{"formula": "tetragonal ordered ZnSe0.2S0.8(001) slab", "sg": "I-4m2, no. 119", "xc": "r2SCAN+rVV10", "E_surf [J/m^2]": 0.8}
{"formula": "triclinic CoNi7Si8(20-1) slab", "sg": "P-1, no. 2", "case": "spin-restricted", "xc": "GGA-PBEsol", "E_surf [J/m^2]": 2.2}
{"formula": "cubic Mg4Ag3Sn(110) slab", "sg": "Im-3m, no. 229", "xc": "r²SCAN", "E_surf [J/m^2]": 0.7}
{"formula": "sigma-phase Nb2Pt(100) slab", "xc": "r²SCAN", "E_surf [J/m^2]": 2.6}
{"formula": "cubic Sc3MoN4(100) slab", "sg": "I-43m, no. 217", "xc": "r²SCAN", "E_surf [J/m^2]": 1.4}
{"formula": "orthorhombic BaLu2Te4(100) slab", "sg": "Pnma, no. 62", "xc": "r2SCAN+rVV10", "E_surf [J/m^2]": 0.6}
{"formula": "tetragonal DyMn2Si2(103) slab", "sg": "I4/mmm, no. 139", "xc": "r²SCAN", "E_surf [J/m^2]": 1.6}
{"formula": "rhombohedral Y7Pd8PtBi8(01-12) slab", "sg": "R3m, no. 160", "xc": "r²SCAN", "E_surf [J/m^2]": 0.9}
{"formula": "rhombohedral Sr3Al2O6(02-21) slab", "sg": "R3c, no. 161", "xc": "r²SCAN", "remark": "may be polar", "E_surf [J/m^2]": 1.3}
{"formula": "orthorhombic Y2W3O12(100) slab", "sg": "Pbcn, no. 60", "xc": "r²SCAN", "E_surf [J/m^2]": 0.4}
{"formula": "tetragonal Cd2SnGeP4(110) slab", "sg": "I-4, no. 82", "xc": "r²SCAN", "E_surf [J/m^2]": 0.7}
{"formula": "cubic Ti3Zn2O(221) slab", "sg": "P4132, no. 213", "xc": "r²SCAN", "E_surf [J/m^2]": 1.9}
{"formula": "cubic Ir7Pt(331) slab", "sg": "Fm-3m, no. 225", "xc": "r²SCAN", "E_surf [J/m^2]": 2.7}
{"formula": "tetragonal USbAs(111) slab", "sg": "P4/nmm, no. 129", "xc": "r2SCAN+rVV10", "E_surf [J/m^2]": 1.0}
{"formula": "tetragonal WCr2(102) slab", "sg": "I4/mmm, no. 139", "case": "spin-restricted", "xc": "r²SCAN", "E_surf [J/m^2]": 3.7}
{"formula": "tetragonal TlCu4Te3(001) slab", "sg": "P4/mmm, no. 123", "xc": "r²SCAN", "E_surf [J/m^2]": 0.2}
{"formula": "Chevrel phase InMo6S8(01-12) slab", "xc": "r²SCAN", "E_surf [J/m^2]": 0.5}
{"formula": "rhombohedral CaMgFe2Ti2(PO4)6(10-14) slab", "sg": "R3, no. 146", "xc": "r2SCAN+U", "remark": "may be polar", "E_surf [J/m^2]": 1.4}
{"formula": "CuSnPTe", "sg": "R3m", "case": "(10-14) surface", "xc": "r2SCAN+rVV10", "E_surf [J/m^2]": 0.6}
{"formula": "half-Heusler LiGaSn(210) slab", "xc": "r2SCAN+rVV10", "E_surf [J/m^2]": 0.9}
{"formula": "orthorhombic BaBi2Nb2O9(310) slab", "sg": "Cmc21, no. 36", "xc": "r²SCAN", "E_surf [J/m^2]": 0.9}
{"formula": "orthorhombic Ta4Ni9Cu3(010) slab", "sg": "Pmm2, no. 25", "case": "spin-restricted", "xc": "r²SCAN", "E_surf [J/m^2]": 2.7}
{"formula": "CdHfN2", "sg": "P3m1", "case": "(10-12) surface", "xc": "r²SCAN", "remark": "may be polar", "E_surf [J/m^2]": 1.4}
{"formula": "orthorhombic ZrNb2Tc(105) slab", "sg": "Immm, no. 71", "xc": "r²SCAN", "E_surf [J/m^2]": 2.5}
{"formula": "ZnGa2O4 spinel(311) slab", "xc": "r²SCAN", "remark": "may be polar", "E_surf [J/m^2]": 1.6}
{"formula": "trigonal ZrH2As2O6(01-11) slab", "sg": "P-3m1, no. 164", "xc": "r2SCAN+D4", "remark": "perhaps lowered by a distortion", "E_surf [J/m^2]": 0.3}
{"formula": "Y2GaSn", "sg": "P21/m", "case": "(111) surface", "xc": "r2SCAN+rVV10", "E_surf [J/m^2]": 1.2}
{"formula": "orthorhombic LuCuGa2(170) slab", "sg": "Cmcm, no. 63", "xc": "r²SCAN", "E_surf [J/m^2]": 1.3}
{"formula": "triclinic Mn2Al13(001) slab", "sg": "P-1, no. 2", "xc": "r²SCAN", "remark": "perhaps lowered by a distortion", "E_surf [J/m^2]": 1.1}
{"formula": "Ag4In4(TeO4)(SeO4)7", "sg": "Cm", "case": "(20-1) surface", "xc": "r²SCAN", "remark": "may be polar", "E_surf [J/m^2]": 0.7}
{"formula": "B2 ScIr(211) slab", "sg": "Pm-3m, no. 221", "xc": "GGA-PBEsol", "E_surf [J/m^2]": 2.3}
{"formula": "cubic Au5Hg8(110) slab", "sg": "I-43m, no. 217", "xc": "r²SCAN", "remark": "perhaps lowered by a distortion", "E_surf [J/m^2]": 0.2}